Computed values

Pu$_3$O$_5$N (#15) by r2SCAN+U => average QTAIM atomic volume of Pu 15.1 Å3, average QTAIM atomic volume of N 13.0 Å3, average QTAIM atomic volume of O 11.8 Å3
Ti$_3$C$_2$N (#71) by r²SCAN => average QTAIM atomic volume of Ti 7.7 Å3, average QTAIM atomic volume of C 12.4 Å3, average QTAIM atomic volume of N 11.5 Å3
Ga$_4$RhLa (#63) by r²SCAN => average QTAIM atomic volume of La 21.7 Å3, average QTAIM atomic volume of Rh 20.0 Å3, average QTAIM atomic volume of Ga 18.2 Å3
InCa$_2$Ge$_2$ (#127) by r²SCAN => average QTAIM atomic volume of Ca 14.7 Å3, average QTAIM atomic volume of In 31.2 Å3, average QTAIM atomic volume of Ge 29.8 Å3
Sn$_3$Ag$_2$YSe$_6$ (#12) by r2SCAN+rVV10 => average QTAIM atomic volume of Ag 20.0 Å3, average QTAIM atomic volume of Y 15.3 Å3, average QTAIM atomic volume of Sn 22.0 Å3, average QTAIM atomic volume of Se 29.0 Å3
Sn$_7$TiO$_{16}$ (#71) by r²SCAN => average QTAIM atomic volume of Ti 7.0 Å3, average QTAIM atomic volume of Sn 9.9 Å3, average QTAIM atomic volume of O 13.1 Å3
Cs2VSe3 (Cmcm) by r2SCAN+rVV10 => average QTAIM atomic volume of Cs 38.4 Å3, average QTAIM atomic volume of V 10.9 Å3, average QTAIM atomic volume of Se 37.8 Å3
Al$_2$PdTi$_3$ (#65) by r²SCAN => average QTAIM atomic volume of Ti 12.2 Å3, average QTAIM atomic volume of Pd 25.3 Å3, average QTAIM atomic volume of Al 16.9 Å3
Pd6PtAu2 (C2/m) by r²SCAN => average QTAIM atomic volume of Pd 14.8 Å3, average QTAIM atomic volume of Pt 17.0 Å3, average QTAIM atomic volume of Au 17.1 Å3
C$_{20}$H$_{12}$N$_2$O$_4$Pb (#2) by r2SCAN+rVV10 => average QTAIM atomic volume of N 14.2 Å3, average QTAIM atomic volume of H 6.5 Å3, average QTAIM atomic volume of Pb 24.7 Å3, average QTAIM atomic volume of C 10.1 Å3, average QTAIM atomic volume of O 16.6 Å3
GaZn$_3$Mg (#11) by r²SCAN => average QTAIM atomic volume of Mg 7.1 Å3, average QTAIM atomic volume of Zn 17.9 Å3, average QTAIM atomic volume of Ga 22.5 Å3
GaFe$_2$Ti$_3$ (#123) by r²SCAN => average QTAIM atomic volume of Ti 10.6 Å3, average QTAIM atomic volume of Fe 17.1 Å3, average QTAIM atomic volume of Ga 19.1 Å3
ZrMg$_5$Y$_4$ (#123) by r²SCAN => average QTAIM atomic volume of Y 23.5 Å3, average QTAIM atomic volume of Mg 25.6 Å3, average QTAIM atomic volume of Zr 42.6 Å3
BiInS2 (C2/c) by r2SCAN+rVV10 => average QTAIM atomic volume of Bi 33.1 Å3, average QTAIM atomic volume of In 14.6 Å3, average QTAIM atomic volume of S 26.1 Å3
ZnCu$_4$Mn (#12) by r²SCAN => average QTAIM atomic volume of Mn 11.4 Å3, average QTAIM atomic volume of Cu 12.6 Å3, average QTAIM atomic volume of Zn 12.2 Å3
ordered W$_{0.25}$Mo$_{0.75}$ (#71) by r²SCAN => average QTAIM atomic volume of W 16.8 Å3, average QTAIM atomic volume of Mo 15.3 Å3